Computed values

r²SCAN predicts that molybdenum [Im3̄m] ((001)[100] shear loading, all other σij = 0) has a linear-elastic shear modulus of 101 GPa. r²SCAN gives LiNbO3 [R3c] (LiNbO3-type structure, in shear on (0001) along [-1100], other stresses relaxed) a linear-elastic shear modulus of 59 GPa. PBEsol gives nickel [Fm3̄m] ((110)[11̄0] shear loading, all other σij = 0) a linear-elastic shear modulus of 68 GPa. r²SCAN gives lanthanum(III) oxide [P3̄m1] (A-type structure, in shear on (10-11) along [-12-10], other stresses relaxed) (remark: the indices depend on the axes' setting, which may be turned 180° about c from the usual one) a linear-elastic shear modulus of 19.7 GPa.